r²SCAN ΔSCF on HSE06 geometries predicts that an added F atom (bonded to 1 Si at 1.60 Å; 0.8 Å into the amorphous SiO2 from the Si/SiO2 interface at the channel's lower face) at a Si dangling bond (backed by two Si and one O) with added F (charge 0; 0.1 Å into the amorphous SiO2 from the Si/SiO2 interface at the channel's lower face) in a stack of HfO₂/SiO₂/Si(001) (remark: atoms' shifts narrowly missed their lab check; one small model of the interface) has a Si-VBM-referenced F 1s binding energy Eb with single-line calibration to experiment of 685.70 eV.
r²SCAN ΔSCF on r²SCAN+rVV10 geometries predicts that an F atom (bonded to 3 Mg of the surface; accepting an H bond from O) of reacted CF2 (split into CHFO (with OH from the slab, with no bond to the surface) and F (on Mg)) on MgO with a hydroxylated (111) face carrying bridging OH at an areal density of 13.1 nm⁻² (coverage 1.09 per nm²) (remark: its lab check passed, but had no case like this; other products may be lower) has a F 1s BE (vs. E_vac of the adsorbate-free surface, one-point calibration to experiment) of 688.74 eV.
PBEsol ΔSCF on r²SCAN+rVV10 geometries gives a surface F atom (bonded to 2 Hf; 1.6 Å below the adsorbate-free surface's top heavy atom) beside intact adsorbed WF6 on amorphous HfO₂ bearing 6.7 fluorine atoms per square nanometer (coverage 0.84 per nm²) (remark: its lab check passed, but had no case like this; one small patch, and a learned potential made the glass; the surface is metastable, as it has a lower form; a bond of the surface opens) a F 1s BE (vs. E_vac of the adsorbate-free surface, one-point calibration to experiment) of 690.95 eV.
PBEsol ΔSCF on r²SCAN+rVV10 geometries gives an F atom (bonded to S; F-S 1.57 Å; one of 2 alike) of intact adsorbed SF4 on (111) surface of iridium with 25% of its fcc hollows occupied by oxygen in a 2×2 superstructure (coverage 0.98 per nm²) (remark: its lab check passed, but had no case like this; at best metastable, as a reacted form is lower) a F 1s binding energy (referenced to the Fermi level, calibrated to one measured line) of 686.14 eV.
r²SCAN ΔSCF on r²SCAN+rVV10 geometries gives a surface F atom (bonded to Si, and to Al of the adsorbate; level with the adsorbate-free surface's top heavy atom) beside intact adsorbed AlEt3 on (2×1)-reconstructed Si(100) surface with each dimer atom capped by one F (coverage 0.85 per nm²) (remark: its lab check passed, but had no case like this; at best metastable, as a reacted form is lower) a F 1s BE (vs. E_vac of the adsorbate-free surface, one-point calibration to experiment) of 692.44 eV.
HSE06 ΔSCF on r²SCAN+rVV10 geometries gives an F atom (in F3S, which has no bond to the surface; bonded to S; F-S 1.57 Å; one of 2 alike) of reacted SF6 (split into F3S (with no bond to the surface) and 3 × F (on Ga)) on clean GaAs(110) slab (coverage 0.74 per nm²) (remark: its lab check passed, but had no case like this; other products may be lower; less sure, as electrons probably drifted into a level that the hole pulls down) a F 1s BE (vs. E_vac of the adsorbate-free surface, one-point calibration to experiment) of 693.17 eV.
HSE06 ΔSCF on r²SCAN+rVV10 geometries predicts that an F atom (bonded to Zr of the surface) of reacted SF4 (split into F3S (on O and Zr) and F (on Zr)) on ZrO₂(1̄11) (monoclinic, clean surface) (coverage 0.75 per nm²) (remark: its lab check passed, but had no case like this; other products may be lower) has a F 1s BE (vs. E_vac of the adsorbate-free surface, one-point calibration to experiment) of 689.04 eV.
r²SCAN ΔSCF on HSE06+D3(BJ) geometries predicts that an added F atom (bonded to 1 Hf at 1.92 Å; 0.1 Å into the monolayer WSe2 from the interface) at a Se vacancy with added 2 F (charge -1; spin moment 1 μB; 1.3 Å into the monolayer WSe2 from the interface) in a stack of amorphous HfO₂ film on a monolayer of WSe₂ (remark: atoms' shifts narrowly missed their lab check; one small model of the interface; the mean of any spin-split line) has a F 1s binding energy referenced to the valence band maximum of monolayer WSe₂, single-line calibrated of 683.23 eV.
r²SCAN ΔSCF on r²SCAN+rVV10 geometries predicts that a surface F atom (bonded to Mo of the adsorbate; 0.4 Å above the adsorbate-free surface's top heavy atom) beside reacted MoO2Cl2 (turned into Cl2FMoO2 (with F from the slab, on F and Ti)) on fluorinated anatase TiO₂(101) surface holding 5.2 bridging and 5.2 terminal F per nm² (coverage 0.86 per nm²) (remark: its lab check passed, but had no case like this; other products may be lower) has a F 1s BE (vs. E_vac of the adsorbate-free surface, one-point calibration to experiment) of 691.14 eV.
PBEsol ΔSCF on r²SCAN+rVV10 geometries predicts that an F atom (bonded to Ti of the surface; one of 3 alike) of reacted SF4 (split into S (on Si and Ti), 3 × F (on Ti) and F (on Si and Ti)) on bare C54-TiSi2(001) (coverage 0.64 per nm²) (remark: its lab check passed, but had no case like this; the thin slab distorts; the surface is metastable, as it has a lower form; other products may be lower) has a F 1s binding energy (referenced to the Fermi level, calibrated to one measured line) of 683.77 eV.
r²SCAN ΔSCF on r²SCAN+rVV10 geometries predicts that an F atom (bonded to Mo, and to In of the surface; one of 2 alike) of intact adsorbed MoF6 on clean bixbyite In₂O₃(111) surface (coverage 0.56 per nm²) (remark: its lab check passed, but had no case like this; partly dissociated, with a bond stretched by over 18%; at best metastable, as a reacted form is lower; a bond of the surface opens) has a F 1s BE (vs. E_vac of the adsorbate-free surface, one-point calibration to experiment) of 689.08 eV.
r²SCAN ΔSCF on r²SCAN+rVV10 geometries predicts that an F atom (in F5W; bonded to W; F-W 1.86 Å) of reacted WF6 (split into F5W (on Ga and O) and F (on Ga)) on bare (010) face of beta-Ga₂O₃ (coverage 0.73 per nm²) (remark: its lab check passed, but had no case like this; the surface is metastable, as it has a lower form; other products may be lower; less sure, as electrons probably drifted into a level that the hole pulls down) has a F 1s BE (vs. E_vac of the adsorbate-free surface, one-point calibration to experiment) of 690.66 eV.